When tetragonal ordered RbNaSe₀.₅Te₀.₅ (P4mm) is calculated with SCAN (remark: doubtful), the hole effective mass mh* harmonically averaged over directions is 1.153 mₑ.

When monoclinic ordered InAlTe₁.₅S₁.₅ (Cm) is calculated with rVV10 (remark: doubtful: the gap is so narrow that the bands may be inverted), the hole effective mass mh* harmonically averaged over directions is 0.480 mₑ.

When PBiO5 (C2/c) is calculated with BLYP, the hole effective mass mh* harmonically averaged over directions is 2.320 mₑ.

When Tl3In2P3S3 (Pmm2) is calculated with r2SCAN, the hole effective mass mh* harmonically averaged over directions is 0.508 mₑ, the largest normal-mode wavenumber at the simulation cell's Brillouin-zone center is 332.0 cm^-1 and the ΔE_mix vs. Pmm2 In₅P₃S₃ and Pmm2 Tl₅P₃S₃ is 10.30 meV per atom.